First-principles data

Ca2Rh4Sn3Ge (space group P-4m2, no. 115) by r²SCAN -> distance between the nearest rhodium and germanium atoms 2.56 Å, distance between the nearest rhodium and tin atoms 2.56 Å, distance between the nearest calcium and tin atoms 3.36 Å
Ac2SeSF2 (space group P-3m1, no. 164) by HSE -> calculated band gap Eg 3.2 eV
BaCuV2O7 (space group Pnma, no. 62) by r²SCAN -> E_hull 0.0 meV per atom, cohesive energy per atom 5.67 eV atom⁻¹, density ρ 4.45 g cm⁻³
CrGeAsO (space group Pmc21) by r²SCAN -> heat of formation -0.6 eV atom⁻¹
Ag(O2)F (space group Cmcm, no. 63) by r2SCAN+rVV10 -> Vzz at the Ag nucleus -11.9 ×10²¹ V/m², EFG asymmetry (Ag) 0.52, Vzz at the O nucleus 15.1 ×10²¹ V/m², EFG asymmetry (O) 0.02, magnitude of e²qQ/h at the O site 9.36 MHz, highest ν_NQR(O) 2.81 MHz
Sr2Pd4In3Sn (space group P-4m2) by r²SCAN -> distance between the nearest palladium and indium atoms 2.66 Å, distance between the nearest palladium and tin atoms 2.71 Å, distance between the nearest strontium and palladium atoms 3.44 Å
HfAgAu (space group I4mm, no. 107) by r²SCAN -> Curie-Weiss temperature θCW 90 K
CaMg2Pd2Ge2 (space group R-3m, no. 166) by r²SCAN -> real part of the dielectric constant at a wavelength of 633 nm -3.8, imaginary part of the dielectric constant at a wavelength of 633 nm 6.9
C16 Zr2Ni (space group I4/mcm) by r²SCAN -> N_4d(EF) of Zr in states/(eV·Zr atom) 0.98, N_3d(EF) of Ni in states/(eV·Ni atom) 0.37
Ti6FeGe2 (space group P-62m, no. 189) by r²SCAN -> N_3d(EF) of Ti in states/(eV·Ti atom) 0.86, N_3d(EF) of Fe in states/(eV·Fe atom) 0.75, N_4s(EF) of Ge in states/(eV·Ge atom) 0.005, N_4p(EF) of Ge in states/(eV·Ge atom) 0.13
Tb5Au2Sb (space group I4/mcm, no. 140) by r²SCAN -> density of states at the Fermi energy including spin-orbit interaction 0.80 per eV per atom
C13H18ClNO2 (space group P-1, no. 2) by r2SCAN+rVV10 shifted to the HSE06 gap -> direct absorption edge (α = 1 μm⁻¹) 3.93 eV, calculated optical absorption onset relative to Eg 0.10 eV, direct absorption edge (α = 10 μm⁻¹) 3.95 eV, absorption coefficient at 589 nm from direct transitions 0.00 per μm, theoretical maximum power conversion efficiency of a 0.5 μm thick solar cell from direct absorption 0.1 %
Nb2WB2 (space group P4/mbm, no. 127) by r²SCAN -> average partial charge on niobium by Bader partitioning 1.24 e, average partial charge on tungsten by Bader partitioning -0.03 e, average partial charge on boron by Bader partitioning -1.22 e
HfMo2Ga2 (space group P4/mbm) by r²SCAN -> real part of the dielectric constant at a wavelength of 633 nm 12, imaginary part of the dielectric constant at a wavelength of 633 nm 18
RbAg3Ca4F12 (space group Im-3, no. 204) by r²SCAN -> highest ν_NQR(Ca) 0.034 MHz, Vzz at the F nucleus 2.55 ×10²¹ V/m², EFG asymmetry (F) 0.58
K2CrPN4 (space group I-4) by r²SCAN -> magnetic moment per atom 0.1 μB per atom
BaBiNbO6 (space group P-31c) by r²SCAN -> ∂Eg/∂p 26.0 meV/GPa, calculated dE_g/d ln V -1.85 eV, calculated direct-gap volume deformation potential aV -1.29 eV, bulk modulus −V(∂P/∂V) 71.4 GPa
Zr6IrBi2 (space group P-62m, no. 189) by r²SCAN -> density of states at the Fermi energy including spin-orbit interaction 0.61 per eV per atom
Li2Ni3(P2O7)2 (space group P21/c) by r2SCAN+U -> magnetic moment per atom 0.0 μB per atom
Cr2Ni9Rh (space group P4/mmm, no. 123) by r²SCAN -> average partial charge on chromium by Bader partitioning 0.82 e, average partial charge on nickel by Bader partitioning -0.15 e, average partial charge on rhodium by Bader partitioning -0.29 e
Sc3Pt4In (space group Pmma) by r²SCAN -> number of electrons in occupied 3d states per Sc atom 1.8, occupied Sc 3d band centre relative to EF -3.10 eV, number of electrons in occupied 5d states per Pt atom 9.0, occupied Pt 5d band centre relative to EF -3.66 eV, number of electrons in occupied 5s states per In atom 1.2, occupied In 5s band centre relative to EF -6.56 eV
Sc3WFe8 (space group R3m, no. 160) by r²SCAN -> Vzz at the W nucleus -3.81 ×10²¹ V/m², EFG asymmetry (W) 0.00
BiScO3 (bismuth scandate) (space group Pnma, no. 62) by r²SCAN -> mean Bader atomic volume of bismuth 19.3 Å³, mean Bader atomic volume of scandium 8.4 Å³, mean Bader atomic volume of oxygen 13.7 Å³
PdAgAl2 (space group P4/mmm) by r²SCAN -> ε″ (interband, 3 eV) 12, ε″ (interband, 5 eV) 5.1
YMnCoSi2 (space group I-4m2, no. 119) by r²SCAN -> Vzz at the Co nucleus 1.49 ×10²¹ V/m², EFG asymmetry (Co) 0.00, magnitude of e²qQ/h at the Co site 15.2 MHz, highest ν_NQR(Co) 3.25 MHz, Vzz at the Si nucleus 1.92 ×10²¹ V/m², EFG asymmetry (Si) 0.80
TiTa2S6 (space group C2/m, no. 12) by r2SCAN+rVV10 -> real part of the dielectric constant at a wavelength of 633 nm 2.4, imaginary part of the dielectric constant at a wavelength of 633 nm 10
Rh2SnBi (space group Pmc2_1, no. 26) by r²SCAN -> volume per atom 20 A^3/atom
Na2CrCl4 (space group P21/c) by r2SCAN+U -> average partial charge on sodium by Bader partitioning 0.89 e, average partial charge on chromium by Bader partitioning 1.39 e, average partial charge on chlorine by Bader partitioning -0.79 e
KTlTeCl6 (space group P-31c, no. 163) by r2SCAN+rVV10 -> average partial charge on potassium by Bader partitioning 0.87 e, average partial charge on thallium by Bader partitioning 0.79 e, average partial charge on tellurium by Bader partitioning 1.85 e, average partial charge on chlorine by Bader partitioning -0.59 e
TiMo2Al (space group F-43m) by r²SCAN -> σ_abs/V for a small spherical nanoparticle in water at λ = 400–700 nm 9.4 μm²/μm³, σ_abs/V for a small spherical nanoparticle in water at λ = 700–1350 nm 3.3 μm²/μm³
Ni5Pd4Cu2 (space group P-1, no. 2) by r²SCAN -> magnetic polarization J 0.40 T, spin polarisation at the Fermi level -67 %
TiGeSe (space group P4/nmm, no. 129) by r²SCAN -> electronic density of states at the Fermi level N(EF) 0.24 per eV per atom